Calculated properties

With r2SCAN on HSE06 geometries, we obtain for the Mn_{Hf} defect in ordered Hf₀.₅Zr₀.₅O₂ (Pc, monoclinic) (polar orthorhombic phase, Hf and Zr in alternate (001) planes, charge -2, spin 5/2, about C1 symmetry, nucleus: Zr with 7 O at 2.06 to 2.26 Å, 3.43 Å from the atom with the most spin) (remark: not checked against measurements) a quadrupolar coupling constant of ⁹¹Zr of -16.3 MHz.

Calculations on gaseous TiF2(OH)2 (name: difluorodihydroxotitanium) with binary-encounter-Bethe (BEB) theory on G0W0 levels//ωB97X-D3(BJ) (remark: not checked against measurements) yield a total electron-impact ionization cross section at 15 eV of 0.376 Å², a total electron-impact ionization cross section at 20 eV of 2.11 Å², a total electron-impact ionization cross section at 30 eV of 5.00 Å², a total electron-impact ionization cross section at 50 eV of 7.95 Å², a total electron-impact ionization cross section at 70 eV of 9.16 Å² and a total electron-impact ionization cross section at 100 eV of 9.64 Å².

With HSE06 hybrid DFT, we obtain for As on Ge's site next to As on Ge's site in rutile GeO2 (P42/mnm) (charge +1, spin 1/2, about C2v symmetry, nucleus: O with 2 Ge at 1.87 to 1.88 Å and 1 As at 1.94 Å, 1.94 Å from the atom with the most spin, mean of 2 alike) (remark: this charge is never the stable one) an isotropic hyperfine parameter a for ¹⁷O of -116 MHz, a uniaxial hyperfine constant b of the oxygen-17 nucleus (A∥ = a + 2b) of -11.6 MHz, an electric quadrupole interaction constant eQV_zz/h of O-17 of 8.30 MHz, an asymmetry parameter of the electric-field-gradient (EFG) tensor of 0.25, a net spin within the atom's Voronoi cell of 0.075 electrons and a s-orbital spin population in the atom's PAW sphere of 0.013 electrons.

Calculations on the gas-phase ligand exchange Rh(hfac)(CO)2 + SiH(CH3)3 → RhH(CO)2 + Si(CH3)3(OC(CF3)(CHC(CF3)(O))) (hfac: hexafluoroacetylacetonate) with ωB97M-V//ωB97X-D3(BJ) (remark: not checked against measurements) yield a ΔH_rxn at 298 K of 78.1 kJ mol⁻¹, a reaction free energy ΔG at 100 °C and 1 bar of 62.1 kJ mol⁻¹, a reaction free energy ΔG at 200 °C and 1 bar of 58.1 kJ mol⁻¹, a reaction free energy ΔG at 300 °C and 1 bar of 54.0 kJ mol⁻¹ and a reaction free energy ΔG at 400 °C and 1 bar of 50.0 kJ mol⁻¹.

Calculations on a free-standing (101̄0) film of 4 cation layers cut from hexagonal (P-3m1) La₂O₃ (indexed on a 3.9 × 3.9 × 6.1 Å cell, 2×1 cell, with 2 HF taken up on each face per 48 Å² cell) with r2SCAN on r2SCAN+rVV10 geometries (remark: not checked against measurements; the bare film is only metastable) yield a total-energy change on adsorption per HF added to the pristine slab (negative if stabilizing) of -2.966 eV.

Calculations on an AbbA BccB-stacked parallel GaS bilayer (under a vertical pressure of 1 GPa, sites lettered from the bottom, anions in capitals) with DFT-LDA (remark: not checked against measurements) yield a VBM energy with the top-side vacuum level set to zero of -5.994 eV and an E_CBM − E_vac (top side) of -4.139 eV.

With RPBE, we obtain for Mn_2 on O-terminated TiN(111), O filling every site of the next N layer (unreacted with the surface) (remark: the same calculation in r2SCAN+rVV10 missed its lab check; an idealized termination) a ΔE(upright or heaped − flat-lying) of 0.54 eV.

With LAK on r2SCAN geometries, we obtain for a Ga atom (neighbours O at 1.90, 1.91, 1.97 and 2.08 Å; H at 1.59 Å; nearest metal Ga at 2.90 Å; 1.59 Å from the defect) at an O vacancy holding two H (charge +2; as one H on metal and a hydroxyl; the missing O was bonded to 2 Ga and 1 Zn; nearest metals Ga at 1.9 Å, Ga at 1.9 Å, Ga at 2.9 Å, Zn at 3.0 Å and Zn at 3.3 Å) in Ga-Zn-O in the amorphous phase (Ga:Zn at. ratio 1:2) (remark: such values missed their lab check; a learned potential made the glass) a C_Q (e²qQ/h) of ⁷¹Ga of 16.8 MHz and an EFG tensor asymmetry of 0.85.